P substituting for Ni at the (011) twin boundary in MnP-type NiSi, 3.01 solute atoms per nm² | r2SCAN (remark: the solute changed the boundary's structure) | shortest P–Si interatomic distance 2.26 Å | shortest P–Ni interatomic distance 2.35 Å | net Bader charge of the P solute atom -1.29 e | increase in normal expansion over the pure, solute-free grain boundary 0.35 Å